| compound | case | theory | remark | result |
|---|---|---|---|---|
| bare Ru(0001) surface | reaction [C3H5O]* + HfCl4 → Cl* + [C3H5O]HfCl3* at a full inhibitor layer of acetone (bound by acetone → C3H5O* + ½ H2; 4.4 per nm²), lateral cell area 1.57 nm², under 10 Pa of gas | transition-state theory on r2SCAN+rVV10 | not checked against measurements; from a constrained structure, not a true saddle; the top may be a constrained point on the way into the layer; with estimated vibrations | log10 of the prefactor of the reaction from the adsorbed state in s⁻¹ (250 °C) 13.1; log10 of the rate constant of the reaction from the adsorbed state in s⁻¹ (250 °C) 7.4 |
| amorphous HfO2 with 6.7 OH/nm² | reaction O-H* + HfCpCl3 → O-Hf(C5H5)Cl2* + HCl (HfCpCl3 = trichloro(cyclopentadienyl)hafnium) at a full inhibitor layer of bis(dimethylamino)dimethylsilane (bound by SiMe2(NMe2)2 + H* → SiC4H12N* + C2H7N; 1.7 per nm²), 1.19 nm² periodic slab model | HSE06-D3(BJ)//r2SCAN+rVV10 | not checked against measurements; from a constrained structure, not a true saddle; one patch of a glass that a learned potential made; the top may be a constrained point on the way into the layer | transition-state energy (relative to the separated reactants) -0.47 eV; shift of the transition-state energy by the inhibitor (inhibited less uninhibited surface, each at its best site) 0.94 eV |
| bare W(110) | inhibitor layer of 1,2-ethanedithiol (bound by ethanedithiol → C2H5S2* + ½ H2), 1.48 nm² cell | optB88-vdW//r2SCAN+rVV10 | r2SCAN+rVV10 missed its lab check on layers' densities and losses | reaction energy per added molecule (from 0 to 0.7 per nm²) -3.42 eV |
| bare Cu(110) | reaction Ru(EtCp)2 → C14H17Ru* + H* (by C-H scission; Ru(EtCp)2 = bis(ethylcyclopentadienyl)ruthenium) at a full inhibitor layer of (dimethylamino)trimethylsilane (bound by SiMe3(NMe2) → SiC5H14N* + ½ H2; 1.9 per nm²), 1.08 nm² cell, gas at 10 Pa | transition-state theory on optB88-vdW//r2SCAN+rVV10 | not checked against measurements; assumes that the H is carried off; with estimated vibrations | log10 of the net rate per site in s⁻¹, ignoring competing reactions (150 °C) -12.7; log10 of the net rate per site in s⁻¹, ignoring competing reactions (250 °C) -10.4; log10 of the net rate per site in s⁻¹, ignoring competing reactions (350 °C) -8.8 |
| amorphous SiO2 with 4.1 OH/nm² | reaction O-H* + MoO2Cl2 → O-MoO2Cl* + HCl at a full inhibitor layer of (dimethylamino)dimethyl(octyl)silane (bound by SiMe2(nOct)(NMe2) + H* → SiC10H23* + C2H7N; 2.8 per nm²), less one molecule per cell,, lateral cell area 1.45 nm², under 10 Pa of gas | transition-state theory on ωB97M-V//r2SCAN+rVV10 | not checked against measurements; one patch of a glass that a learned potential made; the reference layer relaxed to a lower form; the slab has a lower form; with estimated vibrations | Arrhenius activation energy of the reaction from the adsorbed state (400 °C) 1.06 eV; log10 of the rate constant of the reaction from the adsorbed state in s⁻¹ (400 °C) 5.3; log10 of the reverse rate constant in s⁻¹ (400 °C) 11.2; log10 of the reaction probability per collision (400 °C) -7.9 |
| bare (100) face of TiN | dicarbonyl(cyclopentadienyl)(ethyl)ruthenium adsorbed on a full inhibitor layer of bis(dimethylamino)dimethylsilane (bound by SiMe2(NMe2)2 → SiC4H12N* + C2H6N*; 1.1 per nm²), less one molecule per cell,, 1.78 nm² periodic slab model | transition-state theory on rev-vdW-DF2//r2SCAN+rVV10 | not checked against measurements; with estimated vibrations | Arrhenius activation energy of molecular desorption (250 °C) 0.84 eV; log10 of the rate constant of molecular desorption in s⁻¹ (150 °C) 9.0; log10 of the rate constant of molecular desorption in s⁻¹ (250 °C) 11.0; log10 of the rate constant of molecular desorption in s⁻¹ (350 °C) 12.2 |
| bare Mo(110) | reaction MoF6 → MoF5* + F* at a full inhibitor layer of aniline (bound by aniline → C6H6N* + ½ H2; 2.6 per nm²), 1.54 nm² cell | r2SCAN+rVV10 | the inhibitors move aside, over an unknown barrier | Bader charge of the reacting F atom at the transition state -0.73 e |